Computed values

ordered In$_{0.2}$Al$_{0.8}$Sb (Cm, #8); GGA-PBEsol; a-axis lattice constant 7.640 Å; b lattice parameter 4.411 Å; c-axis lattice parameter 18.19 Å
CNb$_2$(10$\bar{1}$0) (P$\bar{3}$m1, #164), 10.9 Å film; PET-OMAD-S (machine-learned potential); surface energy σ 2.93 J m-2
MoSSe (Pnma, #62), neutral missing Mo atom, 24-atom cell, from the pure elements; r2SCAN+D3(BJ); formation energy E$_f$ 5.78 eV
Al$_3$FeNi$_3$Zn(110) (P4mm, #99), 10.3 Å film; GGA-PBE; vacuum work function 4.72 eV
ordered W$_{0.5}$Mo$_{0.5}$Si$_2$, film with its surfaces parallel to the (100) planes, about 8 Å thick ({001} on the underlying tetragonal axes), with Ge for the outermost Si; PBE+SOC; vacuum work function 4.42 eV
Al$_2$As$_2$In$_3$P$_3$ (R3m, #160), Te atom occupying an As lattice site (next to 1 Al and 3 In), 25% Te; GGA-PBEsol; doped-site bond distance d$_{avg}$, averaged over the 4 nearest neighbours 2.841 Å; relative change in volume per atom 0.687 %
In2CS (P3m1); GGA-PBEsol (remark: without LO-TO splitting); highest Γ-point phonon frequency 535 1/cm
CoGeNiSi (Pmc2$_1$, #26); GGA-PBE; density of states N(E) averaged over approximately E$_F$ ± 0.2 eV 0.347 states/eV per atom